Calculated properties

hcp Cu (0001) surface (space group P63/mmc), 8.2 Å film
functional: r2SCAN meta-GGA
surface energy: 1.56 J/m2
experiment: Cu (Fm-3m): mean surface energy = 1.67 J/m²